[r2SCAN+rVV10] triclinic C11H10CuN4O5 (No. 2): avg. Bader vol. (Cu) = 10.6 Å3, avg. Bader vol. (C) = 8.3 Å3, avg. Bader vol. (O) = 16.4 Å3, avg. Bader vol. (N) = 14.0 Å3, avg. Bader vol. (H) = 4.3 Å3
[r2SCAN+U] monoclinic CrScAc2O6 (No. 14): absolute value of the spin moment μ_S at the Cr site (SOC included) = 2.40 μB
[r²SCAN] Mo15Se19 (P63/m): bulk modulus K = 36 GPa
[r2SCAN+rVV10] triclinic MoOCl4 (No. 2): minimum Mo–O interatomic distance = 1.65 angstrom, minimum Mo–Cl interatomic distance = 2.27 angstrom
[r²SCAN] ZrVMn (Amm2): mean net atomic charge of Zr from Bader analysis = 1.10 e, mean net atomic charge of V from Bader analysis = -0.23 e, mean net atomic charge of Mn from Bader analysis = -0.87 e
[r²SCAN] hexagonal PdCe2Si3 (No. 191): closest Si–Si contact distance = 2.35 angstrom, minimum Pd–Si interatomic distance = 2.41 angstrom, minimum Ce–Si interatomic distance = 3.18 angstrom, minimum Ce–Pd interatomic distance = 3.20 angstrom
[r²SCAN] Zr4GeC2S (P-6m2): volume per atom = 16.1 Å³ per atom
[r2SCAN+U] triclinic UYbBa2O6 (No. 2): energy above the convex hull = 0.0 meV/atom, density ρ = 8.01 g/cm³
[r²SCAN] EuSn(PO4)2 (C2/m): D(E_F) = 0.099 per eV per atom
[r²SCAN] Y2MgGa (P4/mmm): zz component of the Ga electric-field-gradient tensor in its principal axis system = -3.04 ×10²¹ V/m², EFG asymmetry parameter η at the Ga site = 0.00, absolute value of eQV_zz/h at the gallium nucleus = 12.6 MHz, Ga NQR frequency ν_NQR (highest line) = 6.29 MHz
[r2SCAN+U] orthorhombic VPaRbO4 (No. 74): calculated lowest direct bandgap = 1.41 eV, bandgap calculated with spin–orbit coupling (SOC) = 1.31 eV
[r²SCAN] tetragonal Sn3Pt12V (No. 123): avg. Bader vol. (V) = 9.2 Å3, avg. Bader vol. (Pt) = 17.1 Å3, avg. Bader vol. (Sn) = 13.5 Å3
[r²SCAN] monoclinic In2Ba8Ge (No. 12): zz component of the In electric-field-gradient tensor in its principal axis system = -8.87 ×10²¹ V/m², EFG asymmetry parameter η at the In site = 0.56, absolute value of eQV_zz/h at the indium nucleus = 166 MHz, In NQR frequency ν_NQR (highest line) = 26.9 MHz, zz component of the Ge electric-field-gradient tensor in its principal axis system = -4.67 ×10²¹ V/m², EFG asymmetry parameter η at the Ge site = 0.33
[r²SCAN] PtAu8 (I4/mmm): elastic modulus c11 = 212 GPa, elastic modulus c12 = 138 GPa, elastic modulus c13 = 153 GPa, elastic modulus c33 = 186 GPa, elastic modulus c44 = 36.5 GPa, elastic modulus c66 = 14.8 GPa
[r²SCAN] orthorhombic CuRb3Si4 (No. 59): electron effective mass m_e* along the c direction = 0.31 m₀, electron effective mass m_e* along the a direction = 0.77 m₀, electron mass parallel to the b-axis = 0.98 m₀
[r2SCAN+U] rhombohedral Cu2CrTi3P6O24 (No. 146): volume per atom = 12.1 Å³ per atom
[r2SCAN+rVV10] In4Te3 (Pnnm): dE_g/dP = -1.1 meV/GPa, calculated ∂E_g/∂(ln V) = 0.03 eV, calculated derivative of the smallest direct gap with respect to ln V = 0.03 eV, bulk modulus = 29.5 GPa
[r²SCAN] Na3Cr3GeSe8 (R-3m): density of states effective mass for electrons = 0.46 m₀, effective density of states in the conduction band at 300 K = 7.9e+18 cm^-3, spacing of the two lowest conduction bands in the spin channel of the CBM = 0.90 eV, m_h* = 0.98 m₀, m*_DOS,h = 1.9 m₀, valence-band effective DOS at 300 K = 6.4e+19 cm^-3
[r2SCAN+rVV10] rhombohedral HfY3Tl3Te8 (No. 166): formation energy from the elements = -1.17 eV atom⁻¹
[HSE06] K3CrF6 (Fm-3m): calculated VBM–CBM gap = 6.06 eV
[HSE06] triclinic LaO2 (No. 2): calculated VBM–CBM gap = 2.29 eV
[r²SCAN] orthorhombic AlSc3Ge2 (No. 71): zz component of the Al electric-field-gradient tensor in its principal axis system = -2.96 ×10²¹ V/m², EFG asymmetry parameter η at the Al site = 0.43, absolute value of eQV_zz/h at the aluminum nucleus = 10.5 MHz, Al NQR frequency ν_NQR (highest line) = 3.05 MHz, zz component of the Ge electric-field-gradient tensor in its principal axis system = -4.98 ×10²¹ V/m², EFG asymmetry parameter η at the Ge site = 0.96
[r2SCAN shifted to the HSE06 gap] tetragonal SnBaRb2O4 (No. 82): direct absorption onset at α = 1 μm⁻¹ = 4.37 eV, calculated excess of the optical onset over the energy gap = 0.42 eV, direct absorption onset at α = 10 μm⁻¹ = 4.91 eV, absorption coefficient at 589 nm from direct transitions = 0.00 per μm, ideal PCE at 0.5 μm absorber thickness (direct transitions only) = 0.0 %
[r²SCAN] tetragonal In3Rh4Ca (No. 123): intensity reflection coefficient at 450 nm = 50 %, intensity reflection coefficient at 550 nm = 50 %, intensity reflection coefficient at 633 nm = 55 %, intensity reflection coefficient at 650 nm = 55 %
[r2SCAN+rVV10] orthorhombic BiY4Se3 (No. 65): mean imaginary part of the interband dielectric function from 800 to 2500 nm = 20
[HSE06] monoclinic Pd3NiK3O8 (No. 12): largest absolute integrated magnetization in any Ni atomic sphere = 1.70 μB, largest absolute integrated magnetization in any Pd atomic sphere = 0.58 μB, largest absolute integrated magnetization in any O atomic sphere = 0.15 μB
[HSE06] trigonal V2CaRb3F9 (No. 164): calculated VBM–CBM gap = 3.78 eV
[r2SCAN + SOC] rhombohedral C12H12CrO6 (No. 161): valence-band spin splitting Δ_v = 0.00 meV, magnitude of the conduction-band spin splitting = 0.00 meV
[r²SCAN] Cs2TiO(P2O7) (P212121): formation energy from the elements = -2.68 eV atom⁻¹
[r²SCAN] monoclinic PdSiSb (No. 14): D(E_F) = 0.070 per eV per atom
[r²SCAN] monoclinic RuCu2O5 (No. 12): minimum Ru–O interatomic distance = 1.75 angstrom, minimum Cu–O interatomic distance = 1.90 angstrom
[r²SCAN] tetragonal InZn4Zr5 (No. 123): colour parameter L* = 79, CIELAB a* = -1, b* coordinate in CIELAB colour space = 1, metric chroma C*_ab = 2